CaSi (Cmcm), interstitial C next to a vacancy of Ca, in a hole beside the vacant site by DFT (r2SCAN) => relaxation volume in a 192-site supercell 17.9 Å3, distance from the point-defect atom to the closest silicon atom 1.74 Å, offset of the C atom from the centre of the vacant lattice site 3.32 Å, Bader charge on the C point-defect atom -2.59 e